Computed values

r2SCAN gives Cs2CrUO6(IO3)2 (P21/c) a zz component of the Cr electric-field-gradient tensor in its principal axis system of -1.31 ×10²¹ V/m², an EFG asymmetry parameter η at the Cr site of 0.49, a magnitude of e²qQ/h at the Cr site of 4.74 MHz, a maximum chromium nuclear quadrupole resonance (NQR) frequency of 2.46 MHz, a zz component of the U electric-field-gradient tensor in its principal axis system of 90.0 ×10²¹ V/m² and an EFG asymmetry parameter η at the U site of 0.32.